DFT results

delafossite CuTaN2 in R-3m, (0001)-plane biaxial strain: -1.2% | MACE-MPA-0 (machine-learned potential) | strain energy per atom 5.072 meV atom⁻¹ | average in-plane stress (σxx + σyy)/2 (tensile > 0) -5.378 GPa
cubic perovskite KNbO3, uniaxial strain ∥ [111]: +2.4% | DFT (PBE) | strain energy per atom 5.339 meV atom⁻¹ | uniaxial stress (tension positive) 5.641 GPa
W3Ge2Si4 in Cm, +1.5% biaxial strain in the (100) plane | DFT-LDA | strain energy per atom 9.475 meV atom⁻¹ | average in-plane stress (σxx + σyy)/2 (tensile > 0) 7.724 GPa
ordered NiGe0.5Si0.5 in P2_1/m, +2.4% [100] uniaxial strain, lateral dimensions fixed | CHGNet 0.3.0 (machine-learned potential) | strain energy per atom 3.895 meV atom⁻¹ | uniaxial stress (tension positive) 3.853 GPa
KCaCO3F in P-6m2, -2% biaxial strain in the (0001) plane | DFT (PBE) | strain energy per atom 5.072 meV atom⁻¹ | average in-plane stress (σxx + σyy)/2 (tensile > 0) -2.520 GPa
Mo2Ru2CP3 in P3m1, (0001)-plane biaxial strain: +1.5% | PET-MAD-S 1.6 (machine-learned potential) | strain energy per atom 5.153 meV atom⁻¹ | average in-plane stress (σxx + σyy)/2 (tensile > 0) 3.818 GPa
Ba3P6N8O6 in P-3, applied [1-100]–[11-20] shear of +4.5% | DFT (PBEsol) | strain energy per atom 6.213 meV atom⁻¹ | σ_shear 3.408 GPa
SnO in Pmn21, +1% uniaxial strain along [001] | PET-OMat-S+D3(BJ) (machine-learned potential) | strain energy per atom 0.032 meV atom⁻¹ | uniaxial stress (tension positive) 0.080 GPa